Calculated properties

formula, system, method, remark, result
the aqueous cleavage of the P-F bond of [PH(O)2-F]⁻ by acid hydrolysis with H3O⁺, "3 further explicit waters, etchant at 1 mol/L, associative path", ωB97M-V/C-PCM//B3LYP-D4, "this method missed its lab check; probably too high, as the hydronium must stay beside the bond", "G(reactant complex) − G(separated reactants) at 25 °C -9.6 kJ mol⁻¹; activation free energy ΔG‡ from the isolated reactants to TS1 at 25 °C (H transfer with formation of the P-O bond) 72.8 kJ mol⁻¹; relative Gibbs energy of intermediate 1 (adduct, 25 °C, separated reactants = 0) 73.1 kJ mol⁻¹; G_rel of intermediate 2 (adduct, 25 °C, reference: reactants at infinite separation) 25.2 kJ mol⁻¹; ΔG(separated reactants → TS3, 25 °C) for P–F cleavage coupled with 2 H transfers 42.9 kJ mol⁻¹; relative Gibbs energy of the post-reaction complex (25 °C, separated reactants as zero) -22.3 kJ mol⁻¹"
"aqueous Si(OH)3-OSiH3 + NH3 reaction (Si–O cleavage, SiO2 cluster model)", "microsolvated by 3 extra waters, 1 mol/L etchant, associative route", r2SCAN-D4/SMD//B3LYP-D4, this method missed its lab check, "G(reactant complex) − G(separated reactants) at 25 °C 12.6 kJ mol⁻¹; Gibbs free energy of the first transition state (Si-N bond formation) relative to the separated reactants at 25 °C 50.1 kJ mol⁻¹; Gibbs free energy change for forming the intermediate adduct from the separated reactants at 25 °C 37.7 kJ mol⁻¹; G_rel(TS2) at 25 °C (Si–O bond rupture, isolated reactants = 0) 101.4 kJ mol⁻¹; relative Gibbs energy of the post-reaction complex (25 °C, separated reactants as zero) 65.9 kJ mol⁻¹"
the aqueous cleavage of the Si-C bond of Si(OH)3-C(SiH3)3 (a cluster model of SiC or SiCO) by water, "3 further explicit waters, in pure water, direct path with no adduct", ωB97M-V/SMD//B3LYP-D4, this method missed its lab check, "G(reactant complex) − G(separated reactants) at 25 °C 8.9 kJ mol⁻¹; Gibbs energy of the transition state relative to the separated reactants (Si-O forms, Si-C breaks and 4 H transfers, 25 °C) 126.4 kJ/mol; relative Gibbs energy of the post-reaction complex (25 °C, separated reactants as zero) -58.3 kJ mol⁻¹"
Si–C bond cleavage by aqueous NH2O⁻ in the low-k organosilicate cluster model Si(OSiH3)3-CH3, "microsolvated by 3 extra waters, 1 mol/L etchant, associative route", PBE0-D3(BJ)/SMD//B3LYP-D4, this method missed its lab check, "G(reactant complex) − G(separated reactants) at 25 °C 36.1 kJ mol⁻¹; Gibbs free energy of the first transition state (Si-O bond formation) relative to the separated reactants at 25 °C 67.0 kJ mol⁻¹; relative Gibbs energy of intermediate 1 (adduct, 25 °C, separated reactants = 0) 36.0 kJ mol⁻¹; free energy of the second transition state (formation of the Si–O bond) relative to the isolated reactants at 25 °C 83.6 kJ mol⁻¹; G_rel of intermediate 2 (adduct, 25 °C, reference: reactants at infinite separation) 72.0 kJ mol⁻¹; Gibbs energy of the third transition state relative to the separated reactants (Si-C breaks and H transfer, 25 °C) 130.6 kJ/mol"
the aqueous cleavage of the Si-N bond of Si(OSi(OH)3)(OH)2-NHSiH3 (a cluster model of nitride with silica on it) by OH⁻, "3 further explicit waters, etchant at 1 mol/L, associative path", ωB97M-V/C-PCM//B3LYP-D4, this method missed its lab check, "G(reactant complex) − G(separated reactants) at 25 °C -34.0 kJ mol⁻¹; activation free energy ΔG‡ from the isolated reactants to TS1 at 25 °C (H transfer with formation of the Si-O bond) 12.5 kJ mol⁻¹; relative Gibbs energy of intermediate 1 (adduct, 25 °C, separated reactants = 0) -6.4 kJ mol⁻¹; G(TS2) − G(separated reactants) for H transfer at 25 °C 21.1 kJ mol⁻¹; G_rel of intermediate 2 (adduct, 25 °C, reference: reactants at infinite separation) -0.5 kJ mol⁻¹; relative Gibbs energy of the post-reaction complex (25 °C, separated reactants as zero) -53.9 kJ mol⁻¹"
splitting of the silicon model compound Si(SiH3)F2-SiH3 at the Si-Si bond by the HF2⁻ anion in water, "microsolvated by 3 extra waters, 1 mol/L etchant, associative route", DLPNO-CCSD(T)/CBS//B3LYP-D4 plus ωB97M-V/SMD solvation, this method missed its lab check, "G(reactant complex) − G(separated reactants) at 25 °C 24.1 kJ mol⁻¹; relative Gibbs energy of intermediate 1 (adduct, 25 °C, separated reactants = 0) 6.3 kJ mol⁻¹; ΔG(separated reactants → TS2) for Si–F bond formation with transfer of H at 25 °C 47.5 kJ mol⁻¹; G_rel of intermediate 2 (adduct, 25 °C, reference: reactants at infinite separation) 37.6 kJ mol⁻¹; Gibbs energy of the third transition state relative to the separated reactants (Si-Si breaks, 25 °C) 72.8 kJ/mol; Gibbs free energy change ΔG from the free reactants to the 3rd intermediate (bond broken, central atom bearing a new group) at 25 °C 37.8 kJ mol⁻¹"
Zr–O bond cleavage in ZrF3-OZr(OH)3 (a cluster model of ZrO2) by HF together with H3O⁺ in aqueous solution, "explicit solvation by 3 extra waters, 1 molar etchant in preassociated form, bond from metal to entering group formed first", LC-ωPBE-D3(BJ)/SMD//B3LYP-D4, "this method missed its lab check; includes the metal's uptake of water; the metal may hold too few waters; forms with a further bridge, which can be much lower, were left out", "G(reactant complex) − G(separated reactants) at 25 °C -136.5 kJ mol⁻¹; Gibbs free energy of the first transition state (Zr-F bond formation) relative to the separated reactants at 25 °C -92.0 kJ mol⁻¹; ΔG for forming the first intermediate, with the bond unbroken and a new non-water ligand on the metal, from the separate reactants at 25 °C -169.9 kJ mol⁻¹; TS2 free energy vs. free reactants (2 H transfers, 25 °C) -124.9 kJ mol⁻¹; Gibbs energy of the 2nd intermediate with respect to the infinitely separated reactants at 25 °C (bond retained, new group other than water coordinated to the metal) -132.2 kJ mol⁻¹; ΔG‡ for Zr-O bond cleavage via TS3 measured from the separated reactants at 25 °C -111.9 kJ mol⁻¹"
the aqueous cleavage of the Si-Si bond of SiH2(SiH3)-SiH3 (a cluster model of silicon) by HF with acetic acid, "3 further explicit waters, etchant at 1 mol/L, its parts already together, associative path", ωB97M-V/SMD//B3LYP-D4, this method missed its lab check, "G(reactant complex) − G(separated reactants) at 25 °C 38.6 kJ mol⁻¹; Gibbs free energy change for forming the intermediate adduct from the separated reactants at 25 °C 83.4 kJ mol⁻¹; G_TS2 − ΣG(isolated reactants) at 25 °C (cleavage of the Si–Si bond and transfer of H) 102.3 kJ mol⁻¹; relative Gibbs energy of the post-reaction complex (25 °C, separated reactants as zero) -56.4 kJ mol⁻¹"
"the aqueous cleavage of the Si-H bond of Si-H at a corner of a ten-atom cage cut from silicon and capped with H, as on a (111) face (a cluster model of silicon) by OH⁻", "3 further explicit waters, etchant at 1 mol/L, associative path", LC-ωPBE-D3(BJ)/SMD//B3LYP-D4, this method missed its lab check, "G(reactant complex) − G(separated reactants) at 25 °C 30.6 kJ mol⁻¹; Gibbs free energy of the first transition state (Si-O bond formation) relative to the separated reactants at 25 °C 68.9 kJ mol⁻¹; Gibbs free energy change for forming the intermediate adduct from the separated reactants at 25 °C 48.7 kJ mol⁻¹; Gibbs energy ΔG of the second TS (silicon–hydrogen bond cleavage and 2 hydrogen transfers) relative to the separate reactants at 25 °C 107.8 kJ mol⁻¹; relative Gibbs energy of the post-reaction complex (25 °C, separated reactants as zero) -49.5 kJ mol⁻¹"
attack of HF on Si(OH)3-OSn(OH)3 (a cluster representing tin silicate) that breaks the Si–O bond in water, "microsolvated by 3 extra waters, 1 mol/L etchant, associative route", ωB97M-V/SMD//B3LYP-D4, "this method missed its lab check; includes the metal's uptake of water; the metal may hold too few waters; forms with a further bridge, which can be much lower, were left out", "G(reactant complex) − G(separated reactants) at 25 °C -42.7 kJ mol⁻¹; Gibbs free energy of the first transition state (Si-F bond formation) relative to the separated reactants at 25 °C 14.9 kJ mol⁻¹; Gibbs free energy change for forming the intermediate adduct from the separated reactants at 25 °C -39.1 kJ mol⁻¹; G_rel(TS2) at 25 °C (Si–O bond rupture, isolated reactants = 0) -21.4 kJ mol⁻¹; relative Gibbs energy of the post-reaction complex (25 °C, separated reactants as zero) -36.2 kJ mol⁻¹"
aqueous cleavage of the Si-O bond of Si(CH3)3-OSi(OH)3 (a cluster model of a silylated oxide or low-k film) by HF, "microsolvated by 3 extra waters, 1 mol/L etchant, associative route", ωB97M-V/SMD//B3LYP-D4, this method missed its lab check, "G(reactant complex) − G(separated reactants) at 25 °C 19.6 kJ mol⁻¹; Gibbs free energy change for forming the intermediate adduct from the separated reactants at 25 °C 112.3 kJ mol⁻¹; relative Gibbs energy of the post-reaction complex (25 °C, separated reactants as zero) 12.6 kJ mol⁻¹"
"SiF3–GeH3 + H2O (aqueous Si–Ge cleavage, SiGe cluster model)", "pure water, 3 explicit water molecules added, via the associative pathway", ωB97M-V/C-PCM//B3LYP-D4, this method missed its lab check, "G(reactant complex) − G(separated reactants) at 25 °C 22.0 kJ mol⁻¹; activation free energy ΔG‡ from the isolated reactants to TS1 at 25 °C (H transfer with formation of the Si-O bond) 52.1 kJ mol⁻¹; Gibbs free energy change for forming the intermediate adduct from the separated reactants at 25 °C 26.7 kJ mol⁻¹; Gibbs free energy ΔG at 25 °C of the second transition state, involving cleavage of the Si–Ge bond and 2 hydrogen transfers, referenced to infinitely separated reactants 86.2 kJ mol⁻¹; relative Gibbs energy of the post-reaction complex (25 °C, separated reactants as zero) -58.0 kJ mol⁻¹"
cleavage of the Si–O bond in the borosilicate glass model cluster Si(OH)3–OB(OH)2 by aqueous F⁻, "microsolvated by 3 extra waters, 1 mol/L etchant, associative route", PBE0-D3(BJ)/SMD//B3LYP-D4, this method missed its lab check, "G(reactant complex) − G(separated reactants) at 25 °C 2.1 kJ mol⁻¹; Gibbs free energy of the first transition state (Si-F bond formation) relative to the separated reactants at 25 °C 36.3 kJ mol⁻¹; Gibbs free energy change for forming the intermediate adduct from the separated reactants at 25 °C 13.3 kJ mol⁻¹; G_rel(TS2) at 25 °C (Si–O bond rupture, isolated reactants = 0) 47.4 kJ mol⁻¹; relative Gibbs energy of the post-reaction complex (25 °C, separated reactants as zero) 8.0 kJ mol⁻¹"
wet-etch step in which aqueous OH⁻ cleaves the SiC or SiCO model cluster Si(OH)3-CH2SiH3 at the Si-C bond, "microsolvated by 3 extra waters, 1 mol/L etchant, associative route", r2SCAN-D4/SMD//B3LYP-D4, this method missed its lab check, "G(reactant complex) − G(separated reactants) at 25 °C -13.3 kJ mol⁻¹; Gibbs free energy of the first transition state (Si-O bond formation) relative to the separated reactants at 25 °C 40.9 kJ mol⁻¹; Gibbs free energy change for forming the intermediate adduct from the separated reactants at 25 °C 29.2 kJ mol⁻¹; ΔG of TS2 vs. separated reactants (Si–C cleavage + H transfer, 25 °C) 86.8 kJ mol⁻¹; relative Gibbs energy of the post-reaction complex (25 °C, separated reactants as zero) -97.0 kJ mol⁻¹"
"the aqueous cleavage of the Zn-O bond of Zn(OH)(H2O)2-OZn(OH)(H2O)2 (a cluster model of an oxide of In, Ga, Zn or Sn, such as IGZO or ITO) by HF2⁻", "3 further explicit waters, etchant at 1 mol/L, a path on which the metal first binds the new group", ωB97M-V/SMD//B3LYP-D4, "this method missed its lab check; includes the metal's uptake of water; the metal may hold too few waters; forms with a further bridge, which can be much lower, were left out", "G(reactant complex) − G(separated reactants) at 25 °C -30.1 kJ mol⁻¹; Gibbs free energy of the first transition state (Zn-F bond formation) relative to the separated reactants at 25 °C -14.3 kJ mol⁻¹; G(intermediate) − G(separated reactants) at 25 °C (bond intact, new non-aqua ligand on the metal) -35.3 kJ mol⁻¹; Gibbs energy of the second transition state relative to the separated reactants (Zn-O forms and Zn-O breaks, 25 °C) 9.3 kJ/mol; relative Gibbs energy of the post-reaction complex (25 °C, separated reactants as zero) -18.7 kJ mol⁻¹"
oxidation by aqueous ClO⁻ of the Si–H bond in silicon modeled as a SiH(SiH3)2–H cluster, "3 more waters included explicitly, 1 mol dm⁻³ etchant, oxidation proceeds stepwise", ωB97M-V/SMD//B3LYP-D4, this method missed its lab check, "G(reactant complex) − G(separated reactants) at 25 °C 39.1 kJ mol⁻¹; Gibbs free energy of the first transition state (Si-O bond formation) relative to the separated reactants at 25 °C 46.9 kJ mol⁻¹; Gibbs free energy change for forming the intermediate adduct from the separated reactants at 25 °C 44.5 kJ mol⁻¹; Gibbs energy of the second transition state relative to the separated reactants (H-O forms, Si-H breaks and O-Cl breaks, 25 °C) 99.3 kJ/mol; relative Gibbs energy of the post-reaction complex (25 °C, separated reactants as zero) -359.5 kJ mol⁻¹"
aqueous cleavage of the Si-O bond of Si(OH)3-OSiH3 (a cluster model of SiO2) by water (helped by NH4⁺), "microsolvated by 3 extra waters, 1 mol/L etchant, associative route", ωB97M-V/C-PCM//B3LYP-D4, this method missed its lab check, "G(reactant complex) − G(separated reactants) at 25 °C 17.4 kJ mol⁻¹; relative Gibbs energy of intermediate 1 (adduct, 25 °C, separated reactants = 0) 97.0 kJ mol⁻¹; G_rel of intermediate 2 (adduct, 25 °C, reference: reactants at infinite separation) 82.9 kJ mol⁻¹; relative Gibbs energy of the post-reaction complex (25 °C, separated reactants as zero) 35.9 kJ mol⁻¹"
"SiH(GeH3)F–GeH3 + H2O (aqueous Si–Ge cleavage, SiGe cluster model)", "pure water, 3 explicit water molecules added, via the associative pathway", LC-ωPBE-D3(BJ)/SMD//B3LYP-D4, this method missed its lab check, "G(reactant complex) − G(separated reactants) at 25 °C 22.1 kJ mol⁻¹; relative Gibbs energy of intermediate 1 (adduct, 25 °C, separated reactants = 0) 66.3 kJ mol⁻¹; G_rel(TS2) at 25 °C (Si–Ge bond rupture, isolated reactants = 0) 88.6 kJ mol⁻¹; Gibbs free energy change at 25 °C from the separated reactants to the second intermediate, with the bond broken and a new group bonded to the central atom 84.2 kJ mol⁻¹; relative Gibbs energy of the post-reaction complex (25 °C, separated reactants as zero) -68.1 kJ mol⁻¹"
the aqueous oxidation of the Si-C bond of Si(OSiH3)3-CH3 (a cluster model of a low-k organosilicate) by peracetic acid, "3 further explicit waters, etchant at 1 mol/L, multistep oxidation", r2SCAN-D4/SMD//B3LYP-D4, this method missed its lab check, "G(reactant complex) − G(separated reactants) at 25 °C 25.4 kJ mol⁻¹; Gibbs free energy change for forming the intermediate adduct from the separated reactants at 25 °C 85.7 kJ mol⁻¹; Gibbs energy of the second transition state relative to the separated reactants (C-O forms, Si-C breaks, O-O breaks and H transfer, 25 °C) 107.8 kJ/mol; relative Gibbs energy of the post-reaction complex (25 °C, separated reactants as zero) -305.1 kJ mol⁻¹"
the aqueous cleavage of the Si-H bond of SiH(SiH3)2-H (a cluster model of silicon) by water (helped by NH3), "3 further explicit waters, etchant at 1 mol/L, associative path", ωB97M-V/SMD//B3LYP-D4, this method missed its lab check, "G(reactant complex) − G(separated reactants) at 25 °C 27.5 kJ mol⁻¹; activation free energy ΔG‡ from the isolated reactants to TS1 at 25 °C (H transfer with formation of the Si-O bond) 79.5 kJ mol⁻¹; Gibbs free energy change for forming the intermediate adduct from the separated reactants at 25 °C 74.7 kJ mol⁻¹; G_rel of the second TS (Si–H bond rupture with H transfer, 25 °C, zero at the isolated reactants) 94.4 kJ mol⁻¹; relative Gibbs energy of the post-reaction complex (25 °C, separated reactants as zero) -22.7 kJ mol⁻¹"
aqueous cleavage of the Si-O bond of Si(CH3)3-OSiH3 (a cluster model of a low-k organosilicate) by HF with acetic acid, "3 additional explicit water molecules, 1 M preassociated etchant, direct pathway without adduct formation", ωB97M-V/C-PCM//B3LYP-D4, this method missed its lab check, "G(reactant complex) − G(separated reactants) at 25 °C 38.5 kJ mol⁻¹; ΔG(25 °C) for separated reactants → TS (Si–O cleavage with Si–F formation and 2 H transfers) 108.7 kJ mol⁻¹; relative Gibbs energy of the post-reaction complex (25 °C, separated reactants as zero) 22.2 kJ mol⁻¹"
Ge–H bond cleavage in GeF3-H by HF2⁻ in aqueous solution, "microsolvated by 3 extra waters, 1 mol/L etchant, associative route", DLPNO-CCSD(T)/CBS//B3LYP-D4 plus ωB97M-V/SMD solvation, this method missed its lab check, "G(reactant complex) − G(separated reactants) at 25 °C 34.2 kJ mol⁻¹; relative Gibbs energy of intermediate 1 (adduct, 25 °C, separated reactants = 0) -11.9 kJ mol⁻¹; ΔG(separated reactants → TS2) for Ge–F bond formation with transfer of H at 25 °C 5.9 kJ mol⁻¹; G_rel of intermediate 2 (adduct, 25 °C, reference: reactants at infinite separation) 6.4 kJ mol⁻¹; Gibbs energy of the third transition state relative to the separated reactants (Ge-H breaks and H transfer, 25 °C) 57.4 kJ/mol; relative Gibbs energy of the post-reaction complex (25 °C, separated reactants as zero) -57.1 kJ mol⁻¹"
Ge–Si bond oxidation in Ge(SiH3)(OH)2-SiH3 (SiGe cluster model) by aqueous H2SO5, "3 additional explicit water molecules, 1 M preassociated etchant, stepwise oxidation", PBE0-D3(BJ)/SMD//B3LYP-D4, this method missed its lab check, "G(reactant complex) − G(separated reactants) at 25 °C -0.6 kJ mol⁻¹; activation free energy ΔG‡ from the isolated reactants to TS1 at 25 °C (H transfer with formation of the Ge-O bond) 40.1 kJ mol⁻¹; Gibbs free energy change for forming the intermediate adduct from the separated reactants at 25 °C 12.6 kJ mol⁻¹; Gibbs free energy of TS2 (Si–O bond formation, Ge–Si and O–O bond cleavage, H transfer) relative to the separated reactants at 25 °C 78.5 kJ mol⁻¹; relative Gibbs energy of the post-reaction complex (25 °C, separated reactants as zero) -444.9 kJ mol⁻¹"
the aqueous cleavage of the Si-Si bond of Si(OH)3-SiH3 (a cluster model of silicon) by water, "4 further explicit waters, in pure water, associative path", r2SCAN-D4/SMD//B3LYP-D4, this method missed its lab check, "G(reactant complex) − G(separated reactants) at 25 °C 6.4 kJ mol⁻¹; Gibbs free energy change for forming the intermediate adduct from the separated reactants at 25 °C 51.4 kJ mol⁻¹; Gibbs free energy of TS2 (Si–Si cleavage with 2 H transfers) relative to the separated reactants at 25 °C 84.2 kJ mol⁻¹; relative Gibbs energy of the post-reaction complex (25 °C, separated reactants as zero) -96.6 kJ mol⁻¹"
H3PO4-promoted aqueous-phase hydrolysis of the Si-O linkage in the Si(OSiH3)2Cl-OSiH3 cluster representing SiO2, "microsolvated by 3 extra waters, 1 mol/L etchant, associative route", r2SCAN-D4/SMD//B3LYP-D4, this method missed its lab check, "G(reactant complex) − G(separated reactants) at 25 °C 30.6 kJ mol⁻¹; Gibbs free energy of the first transition state (Si-O bond formation) relative to the separated reactants at 25 °C 52.3 kJ mol⁻¹; G(TS2) − G(separated reactants) for H transfer at 25 °C 70.3 kJ mol⁻¹; G_rel of intermediate 2 (adduct, 25 °C, reference: reactants at infinite separation) 59.0 kJ mol⁻¹; ΔG(INT3, adduct) vs. separated reactants at 25 °C 52.9 kJ mol⁻¹; relative Gibbs energy of the post-reaction complex (25 °C, separated reactants as zero) 42.1 kJ mol⁻¹"
"In(OH)2(H2O)–AsH2 + H2O (aqueous In–As cleavage, InAs cluster model)", "3 extra explicit H2O, pure water, hydrolysis reaction", r2SCAN-D4/SMD//B3LYP-D4, this method missed its lab check; includes the metal's uptake of water; the metal may hold too few waters, "G(reactant complex) − G(separated reactants) at 25 °C -13.2 kJ mol⁻¹; ΔG(TS1) vs. separated reactants (H transfer, 25 °C) 75.3 kJ mol⁻¹; G_rel of the intermediate (bond retained, no new ligand but H₂O on the metal, T = 25 °C, isolated reactants as zero) 33.1 kJ mol⁻¹; G_rel(TS2) at 25 °C (In–As bond rupture, isolated reactants = 0) 48.7 kJ mol⁻¹; relative Gibbs energy of the post-reaction complex (25 °C, separated reactants as zero) 41.5 kJ mol⁻¹"
"aqueous cleavage of the In-O bond of In(OH)2(H2O)-OSn(OH)3 (a cluster model of an oxide of In, Ga, Zn or Sn, such as IGZO or ITO) by HF", "3 additional explicit H₂O, etchant at 1 mol L⁻¹, path starting with binding of the new group at the metal center", ωB97M-V/C-PCM//B3LYP-D4, "this method missed its lab check; includes the metal's uptake of water; the metal may hold too few waters; forms with a further bridge, which can be much lower, were left out", "G(reactant complex) − G(separated reactants) at 25 °C -90.8 kJ mol⁻¹; Gibbs free energy of the first transition state (In-F bond formation) relative to the separated reactants at 25 °C -68.1 kJ mol⁻¹; G(intermediate) − G(separated reactants) at 25 °C (bond intact, new non-aqua ligand on the metal) -130.1 kJ mol⁻¹; G_rel(TS2) at 25 °C (In–O bond rupture, isolated reactants = 0) -71.3 kJ mol⁻¹; relative Gibbs energy of the post-reaction complex (25 °C, separated reactants as zero) -77.6 kJ mol⁻¹"
Si–Sn bond oxidation in SiH2(OH)-SnH3 (SiGeSn cluster model) by aqueous H2O2, "3 more waters included explicitly, 1 mol dm⁻³ etchant, oxidation proceeds stepwise", LC-ωPBE-D3(BJ)/SMD//B3LYP-D4, this method missed its lab check, "G(reactant complex) − G(separated reactants) at 25 °C 23.1 kJ mol⁻¹; ΔG_TS1 vs. isolated reactants (Si-O forms, Si-Sn breaks, H transfer, 25 °C) 67.6 kJ mol⁻¹; free energy at 25 °C of the bond-cleaved intermediate with a new group on the centre, relative to the isolated reactants 73.0 kJ mol⁻¹; Gibbs energy of the second transition state relative to the separated reactants (Sn-O forms, O-O breaks and H transfer, 25 °C) 110.3 kJ/mol; relative Gibbs energy of the post-reaction complex (25 °C, separated reactants as zero) -437.5 kJ mol⁻¹"
aqueous cleavage of the Si-O bond of Si(OSi(OH)3)2F-OSi(OH)3 (a cluster model of SiO2) by HF, "microsolvated by 3 extra waters, 1 mol/L etchant, associative route", ωB97M-V/SMD//B3LYP-D4, this method missed its lab check, "G(reactant complex) − G(separated reactants) at 25 °C 13.3 kJ mol⁻¹; activation free energy ΔG‡ from the isolated reactants to TS1 at 25 °C (H transfer with formation of the Si-F bond) 53.0 kJ mol⁻¹; relative Gibbs energy of intermediate 1 (adduct, 25 °C, separated reactants = 0) 35.5 kJ mol⁻¹; G(TS2) − G(separated reactants) for H transfer at 25 °C 46.5 kJ mol⁻¹; G_rel of intermediate 2 (adduct, 25 °C, reference: reactants at infinite separation) 39.2 kJ mol⁻¹; ΔG‡ for Si-O bond cleavage via TS3 measured from the separated reactants at 25 °C 40.7 kJ mol⁻¹"
"reaction SiH2(GeH3)-GeH3 + HO2⁻ (aq, Si-Ge cleavage, anion O-O bond kept, SiGe cluster model)", "microsolvated by 3 extra waters, 1 mol/L etchant, associative route", ωB97M-V/SMD//B3LYP-D4, this method missed its lab check, "G(reactant complex) − G(separated reactants) at 25 °C 19.8 kJ mol⁻¹; Gibbs free energy of the first transition state (Si-O bond formation) relative to the separated reactants at 25 °C 30.1 kJ mol⁻¹; relative Gibbs energy of intermediate 1 (adduct, 25 °C, separated reactants = 0) 16.7 kJ mol⁻¹; Gibbs free energy change at 25 °C from the separated reactants to the second intermediate, with the bond broken and a new group bonded to the central atom 28.4 kJ mol⁻¹; free energy of the third activated complex (H transfer) relative to the sum of the individual reactant free energies at 25 °C 36.7 kJ mol⁻¹; relative Gibbs energy of the post-reaction complex (25 °C, separated reactants as zero) -52.8 kJ mol⁻¹"
neutral aqueous hydrolysis of Si(OH)2F-H at the Si–H bond, "pure water, 3 explicit water molecules added, via the associative pathway", ωB97M-V/C-PCM//B3LYP-D4, this method missed its lab check, "G(reactant complex) − G(separated reactants) at 25 °C 8.8 kJ mol⁻¹; G_rel of the 1st TS (Si–O formation with 2-fold H transfer, 25 °C, separated reactants as reference) 75.1 kJ mol⁻¹; Gibbs free energy change for forming the intermediate adduct from the separated reactants at 25 °C 66.9 kJ mol⁻¹; G_rel of the second TS (Si–H bond rupture with H transfer, 25 °C, zero at the isolated reactants) 89.0 kJ mol⁻¹; relative Gibbs energy of the post-reaction complex (25 °C, separated reactants as zero) -72.5 kJ mol⁻¹"
Ge-H cleavage reaction between F⁻(aq) and the Ge(SiH3)2(OH)-H cluster model of SiGe, "microsolvated by 3 extra waters, 1 mol/L etchant, associative route", ωB97M-V/SMD//B3LYP-D4, this method missed its lab check, "G(reactant complex) − G(separated reactants) at 25 °C 26.0 kJ mol⁻¹; Gibbs free energy change for forming the intermediate adduct from the separated reactants at 25 °C 41.8 kJ mol⁻¹; Gibbs energy ΔG of the second TS (germanium–hydrogen bond cleavage and 2 hydrogen transfers) relative to the separate reactants at 25 °C 145.1 kJ mol⁻¹; relative Gibbs energy of the post-reaction complex (25 °C, separated reactants as zero) 26.6 kJ mol⁻¹"